| Compound | Space group | Method | Result |
|---|---|---|---|
| Pt-In-Ga compound Pt9InGa2 | P4/mmm, #123 | r²SCAN | nearest-neighbour Pt–Ga distance 2.74 Å; Pt–Pt nearest-neighbor distance 2.75 Å; nearest-neighbour Pt–In distance 2.79 Å |
| lithium scandium indium chloride (Li2ScInCl6) | R-3, #148 | r2SCAN+rVV10 | nearest-neighbour Sc–Cl distance 2.49 Å; nearest-neighbour Li–Cl distance 2.50 Å; nearest-neighbour In–Cl distance 3.15 Å |
| cesium manganese vanadium selenide (Cs2MnVSe4) | Fddd, #70 | r2SCAN+rVV10 | nearest-neighbour V–Se distance 2.34 Å; nearest-neighbour Mn–Se distance 2.49 Å; nearest-neighbour Cs–Se distance 3.61 Å |
| BaCuB2O5 | C2, #5 | r²SCAN | nearest-neighbour B–O distance 1.35 Å; nearest-neighbour Cu–O distance 1.92 Å; nearest-neighbour Ba–O distance 2.70 Å |
| TlPbSbCl6 | P-31c, #163 | r2SCAN+rVV10 | nearest-neighbour Sb–Cl distance 2.67 Å; nearest-neighbour Pb–Cl distance 2.89 Å; nearest-neighbour Tl–Cl distance 3.15 Å |
| LaCuPCl | R-3m, #166 | r2SCAN+rVV10 | nearest-neighbour Cu–P distance 2.37 Å; nearest-neighbour La–P distance 2.87 Å; nearest-neighbour La–Cl distance 2.93 Å |
| Sn(SH)I | C2/m | r2SCAN+rVV10 | nearest-neighbour H–S distance 1.35 Å; nearest-neighbour Sn–S distance 2.76 Å; nearest-neighbour Sn–I distance 3.00 Å |
| La2Se5 | Cmcm | r2SCAN+rVV10 | Se–Se nearest-neighbor distance 2.90 Å; nearest-neighbour La–Se distance 3.01 Å |